Calculated properties

U3Fe2PtGa3 [P-6]
functional: LDA
remark: doubtful
formation energy: -0.32 eV atom⁻¹

Ba2ZnBiSb [Cmc2_1]
functional: vdW-DF-cx
remark: doubtful: it includes the strain energy of another functional's geometry
formation energy: -0.84 eV atom⁻¹

CaPtGe [P213]
functional: PET-OMat-S (machine-learned potential)
formation energy: -0.82 eV atom⁻¹

Ga2BAs2Sb [Imm2]
functional: r²SCAN
formation energy: -0.17 eV atom⁻¹

Al8PAs3Sb4 [R3m]
functional: PET-OMat-S+D3(BJ) (machine-learned potential)
formation energy: -0.20 eV atom⁻¹

Hf2Zr3Se7Te3 [Cm], sheet, 1 layer
functional: r²SCAN+D3(BJ)
formation energy: -1.31 eV atom⁻¹

BaAs [P-62m]
functional: PBEsol
formation energy: -1.08 eV atom⁻¹

Ti2RhSi2 [C2/m]
functional: HSE06
remark: doubtful: it includes the strain energy of another functional's geometry
formation energy: -0.96 eV atom⁻¹

LaPdSn [Pnma]
functional: HSE06
formation energy: -1.08 eV atom⁻¹

Ag12CuAu [Cmmm]
functional: BEEF-vdW
remark: doubtful: it includes the strain energy of another functional's geometry
formation energy: 0.03 eV atom⁻¹

Ti3VMoC5 [Cm]
functional: PET-OMAD-S (machine-learned potential)
formation energy: -0.70 eV atom⁻¹

Ga5P3As2 [Imm2]
functional: rSCAN
remark: doubtful: it includes the strain energy of another functional's geometry
formation energy: -0.49 eV atom⁻¹

MgAg2GeS4 [I-4]
functional: vdW-DF3-opt2
remark: doubtful: it includes the strain energy of another functional's geometry
formation energy: -0.62 eV atom⁻¹

YInO3 [P63cm]
functional: HSE06
formation energy: -2.69 eV atom⁻¹

RbK2ReO4 [I-4]
functional: SCAN+rVV10
formation energy: -1.83 eV atom⁻¹

ThCrS3 [Pnma]
functional: SevenNet-0 (machine-learned potential)
remark: not the ground state
formation energy: -1.44 eV atom⁻¹

Rh3S8 [R-3]
functional: HSE06
remark: doubtful: it includes the strain energy of another functional's geometry
formation energy: -0.51 eV atom⁻¹

Nb2PdPtGe2 [Pmc21]
functional: HSE06
formation energy: -0.67 eV atom⁻¹

MoReS4 [Pm], sheet, 1 layer
functional: r²SCAN+D3(BJ)
formation energy: -0.70 eV atom⁻¹

NaMg2AlSe4 [I-42m]
functional: LDA
remark: doubtful: it includes the strain energy of another functional's geometry
formation energy: -1.10 eV atom⁻¹

MnP-type iridium monosilicide
functional: HSE06
remark: doubtful: it includes the strain energy of another functional's geometry
formation energy: -0.84 eV atom⁻¹
experiment: formation enthalpy -134 kJ/mol, or -0.694 eV/atom (298 K)

La4Bi2AsN2 [C2/m]
functional: r²SCAN+SOC
remark: doubtful: it includes the strain energy of another functional's geometry
formation energy: -1.39 eV atom⁻¹

CsKSr2STe2 [Cm]
functional: LDA
remark: doubtful: it includes the strain energy of another functional's geometry
formation energy: -1.43 eV atom⁻¹

Ta2Pd [Fmmm]
functional: MACE-MPA-0 (machine-learned potential)
formation energy: -0.23 eV atom⁻¹